Simulation summary

MnFePt₃Ni₃ [P4̄m2] by WC (remark: doubtful: it includes the strain energy of another functional's geometry) -> heat of formation -0.17 eV per atom
MgZn₅O₆ [R3] by PBEsol+D3(BJ) -> calculated lowest direct bandgap 1.231 eV
ZrTe₂ (zirconium(IV) telluride), 2D slab, both in-plane lattice constants changed by -1.5% by rSCAN -> electronic density of states near the Fermi level (within about 0.2 eV) 0.317 states/eV per atom
HfZrCoP [P2₁/m] by MACE-MPA-0 (machine-learned potential) (remark: without LO-TO splitting) -> highest phonon wavenumber at q = 0 (without LO–TO splitting) 297 cm-1
RuCo₃Si₈ [Cmmm], at a pressure of 5 GPa by PBE -> volume 13.0 Å^3/atom
CoPt₃GeSi₃ [Pm] by vdW-DF-cx -> volume 14.6 Å^3/atom
hcp aluminium, [11̄00], [112̄0] shear strain component = +3% by PBEsol -> strain energy per atom 1.201 meV atom⁻¹, shearing stress 0.978 GPa
rock-salt VO [Fm-3m], +3% biaxial strain in the (110) plane by PBEsol+U -> maximum spin magnetic moment on a single atom 2.384 μ_B
NdYFe2Al2 [Amm2] by PBE -> length of lattice vector a 8.688 Å, lattice constant b 5.461 Å, unit-cell edge length c 9.512 Å
TiTaCu₂ [Fm3̄m] by MACE-MPA-0 (machine-learned potential) -> C11 127.9 GPa, C12 151.3 GPa, C44 82.41 GPa
HfZrTi2Si4 [Pm], +3% uniaxial strain along [010] by PBEsol -> largest Si–ligand distance in the first coordination shell 2.825 Å, mean strain normal to the load axis -0.814 %
Ru₂CoNi [Pmm2] by PBEsol -> calculated density 11.09 g/cc, ⟨d_NN⟩ 2.515 Å, length of lattice vector a 2.611 Å, lattice constant b 4.135 Å, unit-cell edge length c 4.435 Å, average of the 12 shortest interatomic distances from the Ni site 2.561 Å